| Formula | Case | Theory | Remark | Effective activation Gibbs energy at 25 °C (maximum rise above the lowest preceding minimum, reactants included) [kJ/mol] |
|---|---|---|---|---|
| Si-C bond cleavage of the SiF3-CH2F cluster by F⁻ in aqueous solution (pristine or plasma-exposed low-k film model) | 3 additional explicit H₂O, etchant at 1 mol L⁻¹, alternative pathway (associative) rather than the lowest found | PBE0-D3(BJ)/SMD//B3LYP-D4 | this method missed its lab check; rough, as a constrained structure stands in for a saddle | 122.3 |
| breaking of the Si-N bond of the SiN_x model cluster Si(NHSiH3)2F-NHSiH3 by the H3PO4/H3O⁺ pair in water | associative route in 1 M pre-associated etchant with 3 extra explicit solvent waters, an alternative to the lowest-lying route located | ωB97M-V/C-PCM//B3LYP-D4 | this method missed its lab check; ωB97M-V's Si-N barriers are far below those from measured etch rates | 49.3 |